DFT results

Crystal, Space group, System, Method, Remark, Result
non-crystalline InGaZnO4, -, "O atom (of a hydroxyl; neighbours Ga at 1.98 Å (which has 5 O), In at 2.20 Å (6 O), Zn at 2.30 Å (5 O); H at 0.969 Å; 0.97 Å from the defect) at interstitial H (charge +1; as a hydroxyl; nearest metals Zn at 2.5 Å, Ga at 2.5 Å, In at 2.6 Å, Zn at 2.6 Å and In at 2.9 Å)", DFT-r2SCAN, "not checked against measurements; a learned potential made the glass; includes a lasting rearrangement of the glass; without the cell's charged background, about 0.2 eV higher per unit of positive charge; with the core hole its sign may differ", "O 1s BE shift (initial state only) vs. mean O BE of the defect-free film 1.03 eV; O 1s BE shift (initial state only, same atom, defective minus pristine) 1.20 eV"
quartz (silica), P3221, "Os-on-Si substitution, total magnetic moment 3 μB for q = -1 and 2 μB for q = -2, metastable configuration at q = -2", HISS, such values missed their lab check, vertical photoionization energy for electron emission from charge state -2 1.91 eV; vertical emission energy for radiative capture of a hole by the defect in charge state -2 7.06 eV